Computed values

- CaBaTi$_2$O$_6$ (Amm2, #38): WC (remark: doubtful) average electron effective mass 0.69 mₑ
- KAgZrF$_6$ (P312, #149): PBEsol average electron effective mass 0.74 mₑ
- FrK$_2$I$_2$Cl (Cm, #8): AM05 average electron effective mass 0.37 mₑ
- GaPOS$_3$ (P1, #1): PBEsol (remark: doubtful) average electron effective mass 0.80 mₑ
- Mg6Se5S (P-62m): r2SCAN average electron effective mass 0.38 mₑ
- CsLiCdTe2 (I-4m2): MN15-L average electron effective mass 0.19 mₑ
- Sr$_4$OSe$_3$ (Pmmm, #47): r2SCAN+D3(BJ) (remark: doubtful) average electron effective mass 0.46 mₑ
- Fr2BaPbF6 (R3): PBEsol average electron effective mass 0.80 mₑ
- CsMg$_4$P$_2$As (P4/mmm, #123): HSE06 average electron effective mass 0.34 mₑ
- RbKGaF5 (Pmmm): PBEsol average electron effective mass 0.58 mₑ
- RbCsZnO$_2$ (I4mm, #107): r2SCAN average electron effective mass 0.55 mₑ
- Ba$_4$SnSiO$_8$ (Pm, #6): PBEsol average electron effective mass 0.55 mₑ
- CaSrMgMoO6 (F-43m): r2SCAN average electron effective mass 1.10 mₑ
- Sr3ZnN2O (P4/mmm): revTPSS (remark: doubtful) average electron effective mass 0.30 mₑ
- Li$_2$SrSe$_2$ (P-3m1, #164): r2SCAN average electron effective mass 0.62 mₑ
- ZrSn$_2$S$_6$ (C2/m, #12): rVV10 average electron effective mass 0.65 mₑ
- Be2HgZnSe4 (P3m1): PBEsol average electron effective mass 0.10 mₑ
- GaAl2N2As (P21): r2SCAN average electron effective mass 0.22 mₑ
- CaMgSn$_2$O$_6$ (R3, #146): LDA average electron effective mass 0.32 mₑ
- Ag$_2$AlGaS$_4$ (I-4, #82): r2SCAN average electron effective mass 0.22 mₑ
- HgHfF$_6$ (R-3, #148): r2SCAN (remark: doubtful: it relaxed to a cell whose proportions differ from the given one's by over 8%) average electron effective mass 0.75 mₑ
- HfZr$_2$SiO$_8$ (I-42m, #121): MS0 average electron effective mass 1.53 mₑ
- Bi$_6$WO$_{12}$ (R-3, #148): r2SCAN+D3(BJ) average electron effective mass 0.86 mₑ
- Ga2Te2S (Cc): GAM average electron effective mass 0.42 mₑ